Computed values

* rhombohedral Sc$_2$InAlN$_4$ in No. 160: GGA-PBEsol heat of formation -1.3 eV atom⁻¹
* Sc6CdB2Sb in P4/mmm: GGA-PBEsol heat of formation -0.5 eV atom⁻¹
* monoclinic CuFeI$_4$ in No. 8: r2SCAN+rVV10 (remark: doubtful: it includes the strain energy of another functional's geometry) heat of formation -0.5 eV atom⁻¹
* tetragonal Pb$_2$ZrSnO$_6$ in No. 99: GGA-PBEsol heat of formation -2.0 eV atom⁻¹
* trigonal InGaPAs in No. 156: PBE+D3(BJ) heat of formation -0.2 eV atom⁻¹
* tetragonal Ba$_2$AuGaO$_4$ in No. 123: SevenNet-0 (machine-learned potential) heat of formation -1.7 eV atom⁻¹
* monoclinic Pt$_2$SSe$_3$ in No. 8: PET-OMat-S (machine-learned potential) (remark: doubtful: it includes the strain energy of another functional's geometry) heat of formation -0.4 eV atom⁻¹
* orthorhombic Zn$_2$NbVO$_7$ in No. 46: PBE+U heat of formation -2.2 eV atom⁻¹
* trigonal MgCd$_3$Zn$_4$O$_8$ in No. 156: MACE-MPA-0 (machine-learned potential) heat of formation -1.5 eV atom⁻¹
* monoclinic BaNi$_2$GeAs in No. 12, C2/m order with 56% unlike pairs: GGA-PBEsol heat of formation -0.6 eV atom⁻¹
* monoclinic Cr$_4$Pb$_2$O$_9$F$_2$ in No. 12: PBE+U heat of formation -2.0 eV atom⁻¹
* trigonal MoSSe in No. 156: PBE+D3(BJ) heat of formation -0.8 eV atom⁻¹